atomic I adsorbed on Al-terminated θ-CuAl2(001) precovered with 6.2 C2H5 per nm², slab cell with a surface area of 1.46 nm² | rev-vdW-DF2 (remark: the surface itself rearranges; the layer has a lower arrangement that the search missed) | shortest bond from adsorbate I to surface Al: 2.72 Å